Computed values

At the DFT-r2SCAN level, AgRhCa₂N (No. 123) shows a volume of 19.1 Å³/atom.
At the DFT-HSE06 level, infinite-layer CuCaO₂ (+1.5% axial strain along [110] at fixed cross-section) shows a theoretical band gap of 0.00 eV. In experiments on unstrained CuCaO2 (P4/mmm), the band gap is 1.5 eV.